First-principles data

formula  theory  shortest bond from adsorbate Al to surface Al [Å]  shortest bond from adsorbate C to surface Al [Å]  C-C bond length within the adsorbate [Å]  longest Al-C bond length within the adsorbate [Å]
Al(CH2CHCH2)(CH3) on Al-terminated Ni2Al3(10-11)  rev-vdW-DF2  2.57  2.05  1.54  2.30